Computed values

triclinic Ca3Pt4Zn7 [No. 2], Al_Zn (next to 3 Pt and 5 Zn), 1 in every 14 substituted / DFT (r2SCAN) / lattice constant a: 4.290 Å / lattice constant b: 8.025 Å / lattice constant c: 8.310 Å / mean distance from the doped site to its 8 nearest neighbours: 2.747 Å / change in volume per atom: 0.118 %
C15 ZrCo2 [Fd-3m], W substituting for Zr, 1 in 8 / DFT-PBEsol / density of states within about 0.4 eV of the Fermi level: 1.330 states/eV per atom
monoclinic GaIr2 [No. 10], neutral V_Ga, 24-site supercell, μ_Ga at the Ga-rich limit / MACE-MPA-0 (machine-learned potential) / formation energy: 2.31 eV
cubic Hf3La2O9 [No. 197], In_Hf, 1 in every 6 substituted / OFR2 / net spin moment of the cell: 1 μB / largest spin moment on one atom: 0.389 μB
triclinic Ge2Ni2Pd [No. 1] / MS-PBEl / density of states within about 0.4 eV of the Fermi level: 0.419 states/eV per atom
BaAuSbTe3 [P21/m], As substituting for Te (next to 1 Au and 2 Sb), 1 in 12 / r2SCAN+SOC / substitution energy: 0.55 eV
triclinic AlGa3La4O12 [No. 2] / DFT-PBEsol / mean electronic relative permittivity: 4.973 / long-wavelength refractive index (mean over directions): 2.230
Nb6AlGaC2 [Amm2] / DFT (r2SCAN) / formation energy: -0.58 eV/atom
trigonal CaPtSn [No. 157] / DFT (r2SCAN) / lattice constant a: 7.402 Å / lattice constant c: 4.185 Å
TiRuIrSn [I-4m2] / r2SCAN+SOC / density of states within about 0.4 eV of the Fermi level: 0.339 states/eV per atom
chalcopyrite ZnGeP2 [I-42d], Pb substituting for Zn, 1 in 8 / DFT-PBEsol / substitution energy: 2.65 eV
tetragonal Au4Ca5In [No. 123] / HSE12s / calculated band gap: 0.00 eV
cubic CsO6Te2 [No. 227], neutral Te_i, 36 atoms/cell / DFT (r2SCAN) / largest shift of a host atom: 1.247 Å
monoclinic Au2Cu5Pd4 [No. 12] / DFT (LDA) / density of states within about 0.4 eV of the Fermi level: 0.431 states/eV per atom
monoclinic AlAs2Ga3P2 [No. 6] / mTASK / calculated widest gap near the Fermi level: 2.280 eV / calculated gap between filled and empty levels: 2.280 eV
TiAl3Co2Cu4 [Amm2] / TM / calculated band gap: 0.00 eV
hexagonal Co6NbW [No. 187], Pd_Co (site 1 of 2), 1 in every 18 substituted / DFT-PBEsol / substitution energy: 0.37 eV
(11-20) rhombohedral Co3Ni2 surface [No. 166], 4.9 Å thick film / DFT (r2SCAN) / work function: 4.45 eV
orthorhombic Co3Fe3Pt2 [No. 69] / DFT-PBEsol / density: 12.66 g/cm³ / mean distance to the nearest neighbour: 2.571 Å / lattice constant a: 7.253 Å / lattice constant b: 7.290 Å / lattice constant c: 7.291 Å / mean distance from Pt to its 12 nearest neighbours: 2.573 Å
Sn3Ge2 [I-4m2], neutral Sn interstitial, 30-atom cell / DFT (LDA) / density of states within about 0.4 eV of the Fermi level: 0.154 states/eV per atom
AlAuTi, slab cut parallel to the (11-20) plane, thickness of about 11 Å, with substitution of the outermost Al by Sn / rev-vdW-DF2 / work function: 4.67 eV
rhombohedral Cl2HLa [No. 160], neutral La_i, 28 atoms/cell / r2SCAN+D3(BJ) / largest shift of a host atom: 0.470 Å
(100) monoclinic Br2Cl4Cs2Zr surface [No. 12], 12.8 Å thick film / HSEsol / electron affinity: 2.49 eV
orthorhombic ordered LaAl0.5Ga0.5 [No. 63] / vdW-DF3-opt1 (remark: doubtful: it includes the strain energy of another functional's geometry) / formation energy: -0.53 eV/atom
monoclinic SiTe [No. 5], two-dimensional (2D) nanosheet, 2 ML / rVV10 / cleavage energy: 0.35 J/m2
(11-20) rhombohedral InSbSe2 surface [No. 166], 10.4 Å thick film / DFT (r2SCAN) / work function: 4.09 eV
cubic Br3SbSr3 [No. 221], Sn_Sb, 1 in every 4 substituted / MACE-MPA-0 (machine-learned potential) / substitution energy: 1.48 eV
monoclinic ordered Al3Te2.5Se1.5 [No. 6] / SG4 / density of states within about 0.4 eV of the Fermi level: 0.199 states/eV per atom
(001) orthorhombic CoMo5Ta6 surface [No. 71], 6.7 Å thick film / hybrid DFT (HSE06) / calculated band gap: 0.00 eV
cubic Cu4InSc [No. 216], Ag_Cu, 1 in every 16 substituted / DFT-PBEsol / substitution energy: 0.40 eV
orthorhombic Al3Au2HfNiZr2 [No. 38] / MGGAC / calculated band gap: 0.00 eV
rhombohedral KLiO6Ta2 [No. 146] / DFT-PBEsol / mean electronic relative permittivity: 5.077 / long-wavelength refractive index (mean over directions): 2.253 / birefringence (extraordinary less ordinary index): -0.032